{"formula": "In₁₂P₆As₃BiSb₂", "sg": "P1", "xc": "HSEsol", "remark": "doubtful: the step to a band edge, which was taken from another method's bands, may not hold here", "calculated bandgap [eV]": 0.00}